Computed values

HISS run on Si0.75Ge0.25(110)/SiO2 interface with Si0.75Ge0.25 pseudomorphically strained to Si, Si dangling bond (backed by three Si, a centre of the Pb family) near the interface, 0.9 Å into the Si0.75Ge0.25 from interface 1, total charge 0, reaction: Si-H + H2O → Si-OH + H2 (remark: one path at one site in one model; not checked against measurements) finished: E_a,fwd = 1.69 eV, E_a,rev = 2.03 eV, ΔE = E_final − E_initial = -0.34 eV
HISS run on •Si≡O_3 centre near the Si(001)/SiO2 interface (model 4), 3.3 Å into the amorphous SiO2 from interface 1, total charge +1, reaction: Si-H + H on an anion → bare Si + H2 (remark: one path at one site in one model; the same calculation in HSE06 missed its lab check) finished: E_a,fwd = 1.14 eV, E_a,rev = 0.32 eV, ΔE = E_final − E_initial = 0.83 eV
HISS run on O vacancy near an interface of the Al-doped HfO2/SiO2 bilayer on Si(001), 0.2 Å into the amorphous HfO2 from interface 3, the second interface of SiO2 with HfO2, total charge +1, reaction: H in the O vacancy → the vacancy + H on a nearby anion (remark: one path at one site in one model; an end point may not be fully relaxed; more than one step, with one saddle converged; not checked against measurements) finished: E_a,fwd = 2.26 eV
HISS run on a Ga dangling bond (backed by two As and one O) near the interface of Al2O3 on cation-terminated In0.5Ga0.5As(001), 0.5 Å into the In0.5Ga0.5As from interface 1, the upper cation-terminated (001) face of In0.5Ga0.5As against Al2O3, total charge 0, reaction: Ga-H + H′2 → Ga-H′ + HH′ (remark: one path at one site in one model; not checked against measurements) finished: E_a,fwd = 1.41 eV, E_a,rev = 1.28 eV, ΔE = E_final − E_initial = 0.13 eV
HISS run on Si dangling bond back-bonded to two C and one O near the SiO2/3C-SiC(001) interface, 0.8 Å into the 3C-SiC from interface 1, total charge +1, reaction: Si-H + H in a bond of the channel → bare Si + H2 (remark: one path at one site in one model; the bonds that change differ from those named; an end point may not be fully relaxed; more than one step, with one saddle converged; the same calculation in HSE06 missed its lab check) finished: E_a,fwd = 1.73 eV, E_a,rev = 1.33 eV
r2SCAN meta-GGA run on unbroken Ga-O bond near the interface between amorphous SiO2 and β-Ga2O3(-201), 0.0 Å into the β-Ga2O3 from interface 1, total charge 0, reaction: Ga-O + H2O → Ga-OH + H-O (remark: one path at one site in one model; the bonds that change differ from those named; not checked against measurements) finished: E_a,fwd = 0.39 eV, E_a,rev = 0.81 eV, ΔE = E_final − E_initial = -0.42 eV